r²SCAN run on GaSbP6 (space group R3m), (11-20) surface, 7.3 Å film (remark: doubtful: it includes the strain energy of another functional's geometry) finished: surface formation energy = 0.4 J/m²
PBE0 run on As4CdGe2Mg (space group #82) finished: calculated band gap E_g = 1.7 eV